DFT results

[LAK on r²SCAN geometries] a-In₂O₃, O atom (bonded to 4 In at 2.13 to 2.29 Å) (the higher in coupling of 2 such), pristine structure from quench run 7 (remark: such values missed their lab check; a learned potential made the glass; the sign means little, as η is near 1): electric quadrupole coupling constant C_Q of the O-17 nucleus = 1.97 MHz
[LAK on r²SCAN geometries] amorphous 1:4:1 indium-gallium-zinc oxide, O atom (bonded to 1 In and 2 Ga at 1.84 to 2.17 Å), pristine structure from quench run 8 (remark: such values missed their lab check; a learned potential made the glass): electric quadrupole coupling constant C_Q of the O-17 nucleus = 3.43 MHz
[LAK on r²SCAN geometries] amorphous In-Zn oxide (In:Zn = 1:1), O atom (bonded to 2 In and 2 Zn; 2.92 Å from the defect) at interstitial H (charge -1; as a hydroxyl; nearest metals Zn at 2.4 Å, Zn at 2.5 Å, Zn at 2.6 Å, Zn at 2.8 Å and In at 3.3 Å) (remark: such values missed their lab check; a learned potential made the glass; it may ionize in a larger cell; metals trap two of the electrons, and in HSE06 such forms are almost never as stable as charge +1): electric quadrupole coupling constant C_Q of the O-17 nucleus = 2.45 MHz
[LAK on r²SCAN geometries] amorphous Ga-Zn oxide (Ga:Zn = 1:1), O atom (bonded to 2 Ga and 2 Zn; 3.49 Å from the defect) at interstitial H (charge +1; as a hydroxyl; nearest metals Zn at 2.3 Å, Ga at 2.6 Å, Ga at 2.6 Å, Zn at 2.6 Å and Zn at 2.7 Å) (remark: such values missed their lab check; a learned potential made the glass; the sign means little, as η is near 1): electric quadrupole coupling constant C_Q of the O-17 nucleus = 2.01 MHz
[LAK on r²SCAN geometries] amorphous 2:3:1 indium-gallium-zinc oxide, O atom (bonded to 3 In and 1 Zn at 1.94 to 2.29 Å), pristine structure from quench run 3 (remark: such values missed their lab check; a learned potential made the glass): electric quadrupole coupling constant C_Q of the O-17 nucleus = 3.66 MHz
[LAK on r²SCAN geometries] amorphous 3:2:1 indium-gallium-zinc oxide, O atom (bonded to 2 In and 1 Ga at 1.91 to 2.11 Å), pristine structure from quench run 3 (remark: such values missed their lab check; a learned potential made the glass): electric quadrupole coupling constant C_Q of the O-17 nucleus = 3.10 MHz
[r2SCAN meta-GGA] amorphous indium gallium oxide with an atomic In:Ga ratio of 1:5, O atom (bonded to 1 In and 2 Ga; 2.97 Å from the defect) at an O vacancy (charge 0; the missing O was bonded to 1 In and 2 Ga; nearest metals Ga at 1.4 Å, In at 2.0 Å, Ga at 2.7 Å, Ga at 2.9 Å and Ga at 3.3 Å) (remark: such values missed their lab check; a learned potential made the glass; the sign means little, as η is near 1): electric quadrupole coupling constant C_Q of the O-17 nucleus = -4.07 MHz, quadrupolar asymmetry = 0.92
[HSE06 on r²SCAN geometries] amorphous In-Ga oxide (In:Ga = 1:2), O atom (bonded to 2 In and 1 Ga; 3.47 Å from the defect) at interstitial H (charge -1; as H on metal; nearest metals Ga at 1.5 Å, Ga at 2.8 Å, Ga at 3.0 Å, Ga at 3.3 Å and In at 3.4 Å) (remark: such values missed their lab check; a learned potential made the glass; usually not the lowest form at this charge): electric quadrupole coupling constant C_Q of the O-17 nucleus = 5.24 MHz
[LAK on r²SCAN geometries] amorphous 2:1:3 indium-gallium-zinc oxide, O atom (bonded to 3 In and 1 Zn; 2.49 Å from the defect) at interstitial H (charge +1; as a hydroxyl; nearest metals Zn at 2.4 Å, In at 2.5 Å, Zn at 2.7 Å, In at 2.7 Å and Ga at 3.0 Å) (remark: such values missed their lab check; a learned potential made the glass; includes a lasting rearrangement of the glass): electric quadrupole coupling constant C_Q of the O-17 nucleus = 2.63 MHz
[LAK on r²SCAN geometries] amorphous gallium zinc oxide with an atomic Ga:Zn ratio of 2:1, O atom (bonded to 3 Ga at 1.85 to 1.98 Å), pristine structure from quench run 7 (remark: such values missed their lab check; a learned potential made the glass): electric quadrupole coupling constant C_Q of the O-17 nucleus = 5.32 MHz
[r2SCAN meta-GGA] amorphous gallium zinc oxide with an atomic Ga:Zn ratio of 1:5, O atom (of a hydroxyl; neighbours Zn at 2.01 Å (which has 4 O), Zn at 2.04 Å (4 O), Zn at 2.11 Å (4 O); H at 0.992 Å; 0.99 Å from the defect) at interstitial H (charge -1; as a hydroxyl; nearest metals Zn at 2.4 Å, Ga at 2.4 Å, Zn at 2.5 Å, Zn at 2.7 Å and Zn at 2.7 Å) (remark: such values missed their lab check; a learned potential made the glass; metals trap two of the electrons, and in HSE06 such forms are almost never as stable as charge +1; includes a lasting rearrangement of the glass; the sign means little, as η is near 1): electric quadrupole coupling constant C_Q of the O-17 nucleus = 3.69 MHz, quadrupolar asymmetry = 0.82
[r2SCAN meta-GGA] amorphous gallium zinc oxide with an atomic Ga:Zn ratio of 5:1, O atom (bonded to 2 Ga; to 3 Ga without the defect; 3.48 Å from the defect) at interstitial H (charge -1; as a hydroxyl; nearest metals Zn at 2.3 Å, Ga at 2.3 Å, Ga at 2.4 Å, Ga at 2.7 Å and Ga at 3.0 Å) (remark: such values missed their lab check; a learned potential made the glass; metals trap two of the electrons; includes a lasting rearrangement of the glass): electric quadrupole coupling constant C_Q of the O-17 nucleus = -5.69 MHz, quadrupolar asymmetry = 0.81
[LAK on r²SCAN geometries] amorphous indium zinc oxide with an atomic In:Zn ratio of 1:5, O atom (bonded to 4 Zn; 2.53 Å from the defect) at an O vacancy (charge +2; the missing O was bonded to 1 In and 2 Zn; nearest metals In at 2.1 Å, Zn at 2.3 Å, Zn at 2.4 Å, Zn at 3.1 Å and Zn at 3.1 Å) (remark: such values missed their lab check; a learned potential made the glass): electric quadrupole coupling constant C_Q of the O-17 nucleus = -1.67 MHz
[r²SCAN with semicore states] amorphous gallium zinc oxide with an atomic Ga:Zn ratio of 1:2, O atom (bonded to 2 Ga and 1 Zn at 1.85 to 1.99 Å), pristine structure from quench run 7 (remark: such values missed their lab check; a learned potential made the glass): electric quadrupole coupling constant C_Q of the O-17 nucleus = 5.70 MHz
[LAK on r²SCAN geometries] amorphous In-Ga-Zn oxide (In:Ga:Zn = 1:2:1), O atom (bonded to 2 In and 1 Ga at 1.85 to 2.12 Å), defect-free, quenched sample 7 (remark: such values missed their lab check; a learned potential made the glass): electric quadrupole coupling constant C_Q of the O-17 nucleus = 5.34 MHz
[r²SCAN with semicore states] amorphous InGaZnO4 (cooled at 3 K/ps), O atom (bonded to 1 In and 3 Zn at 1.85 to 2.13 Å), defect-free, quenched sample 6 (remark: such values missed their lab check; a learned potential made the glass; the sign means little, as η is near 1): electric quadrupole coupling constant C_Q of the O-17 nucleus = 2.64 MHz
[LAK on r²SCAN geometries] amorphous 1:3:2 indium-gallium-zinc oxide, O atom (bonded to 1 In, 1 Ga and 1 Zn at 1.83 to 2.17 Å), pristine structure from quench run 6 (remark: such values missed their lab check; a learned potential made the glass): electric quadrupole coupling constant C_Q of the O-17 nucleus = 4.94 MHz
[HSE06 on r²SCAN geometries] amorphous indium zinc oxide with an atomic In:Zn ratio of 1:2, O atom (bonded to 1 In and 3 Zn; 3.37 Å from the defect) at an O vacancy holding two H (charge 0; as two H on metals; the missing O was bonded to 2 In and 2 Zn; nearest metals In at 2.1 Å, Zn at 2.2 Å, Zn at 2.4 Å, In at 2.8 Å and Zn at 3.0 Å) (remark: such values missed their lab check; a learned potential made the glass; includes a lasting rearrangement of the glass): electric quadrupole coupling constant C_Q of the O-17 nucleus = 3.58 MHz
[r2SCAN meta-GGA] amorphous 5:1:6 indium-gallium-zinc oxide, O atom (bonded to 3 In and 1 Zn; 3.89 Å from the defect) at an O vacancy with one H 2.7 Å away (charge -1; as H on metal; the missing O was bonded to 1 In and 3 Zn; the metals nearest to the vacant site are Zn at 1.6 Å, Zn at 1.8 Å, In at 2.0 Å, Zn at 2.2 Å and Zn at 3.1 Å) (remark: such values missed their lab check; a learned potential made the glass; it may ionize in a larger cell; metals trap two of the electrons, and in HSE06 such forms are almost never as stable as charge +1): electric quadrupole coupling constant C_Q of the O-17 nucleus = -1.71 MHz, quadrupolar asymmetry = 0.35
[LAK on r²SCAN geometries] amorphous indium gallium oxide with an atomic In:Ga ratio of 1:1, O atom (bonded to 1 In and 2 Ga; to 2 In and 1 Ga without the defect; 1.44 Å from the defect) at an O vacancy (charge +2; the missing O was bonded to 1 In and 2 Ga; nearest metals Ga at 1.9 Å, Ga at 2.1 Å, In at 2.4 Å, In at 3.4 Å and In at 3.6 Å) (remark: such values missed their lab check; a learned potential made the glass): electric quadrupole coupling constant C_Q of the O-17 nucleus = 4.97 MHz
[LAK on r²SCAN geometries] amorphous In-Ga oxide (In:Ga = 2:1), O atom (bonded to 2 In and 1 Ga; 2.59 Å from the defect) at an O vacancy with one H 4.3 Å away (charge -1; as H on metal; the missing O was bonded to 2 In and 1 Ga; the metals nearest to the vacant site are In at 1.8 Å, In at 2.0 Å, In at 2.2 Å, In at 2.3 Å and In at 3.8 Å) (remark: such values missed their lab check; a learned potential made the glass; it may ionize in a larger cell; metals trap two of the electrons, and in HSE06 such forms are almost never as stable as charge +1): electric quadrupole coupling constant C_Q of the O-17 nucleus = 4.68 MHz
[HSE06 on r²SCAN geometries] amorphous In-Zn oxide (In:Zn = 2:1), O atom (bonded to 4 In; 3.50 Å from the defect) at interstitial H (charge -1; as H on metal; nearest metals Zn at 1.7 Å, In at 1.9 Å, Zn at 2.8 Å, Zn at 3.0 Å and Zn at 3.4 Å) (remark: such values missed their lab check; a learned potential made the glass; usually not the lowest form at this charge; includes a lasting rearrangement of the glass): electric quadrupole coupling constant C_Q of the O-17 nucleus = -2.73 MHz
[HSE06 on r²SCAN geometries] amorphous 4:1:1 indium-gallium-zinc oxide, O atom (bonded to 3 In; 2.79 Å from the defect) at an O vacancy holding two H (charge +2; as one H on metal and a hydroxyl; the missing O was bonded to 4 In; nearest metals In at 2.1 Å, In at 2.3 Å, In at 2.5 Å, In at 2.6 Å and Ga at 3.3 Å) (remark: such values missed their lab check; a learned potential made the glass): electric quadrupole coupling constant C_Q of the O-17 nucleus = 6.32 MHz
[LAK on r²SCAN geometries] amorphous 1:1:4 indium-gallium-zinc oxide, O atom (bonded to 1 Ga and 3 Zn; 3.12 Å from the defect) at an O vacancy (charge 0; the missing O was bonded to 1 In and 3 Zn; nearest metals Zn at 1.5 Å, Zn at 1.6 Å, Zn at 1.6 Å, In at 2.4 Å and Zn at 3.6 Å) (remark: such values missed their lab check; a learned potential made the glass): electric quadrupole coupling constant C_Q of the O-17 nucleus = -2.09 MHz
[HSE06 on r²SCAN geometries] amorphous indium zinc oxide with an atomic In:Zn ratio of 5:1, O atom (bonded to 2 In and 2 Zn; 3.64 Å from the defect) at interstitial H (charge +1; as a hydroxyl; nearest metals Zn at 2.5 Å, In at 2.6 Å, In at 2.6 Å, In at 3.0 Å and Zn at 3.2 Å) (remark: such values missed their lab check; a learned potential made the glass; the sign means little, as η is near 1): electric quadrupole coupling constant C_Q of the O-17 nucleus = -1.76 MHz
[LAK on r²SCAN geometries] a-Ga₂O₃, O atom (bonded to 3 Ga; 3.62 Å from the defect) at interstitial H (charge -1; as a hydroxyl; nearest metals Ga at 2.4 Å, Ga at 2.4 Å, Ga at 2.9 Å, Ga at 3.3 Å and Ga at 3.4 Å) (remark: such values missed their lab check; a learned potential made the glass; metals trap two of the electrons; includes a lasting rearrangement of the glass): electric quadrupole coupling constant C_Q of the O-17 nucleus = 5.26 MHz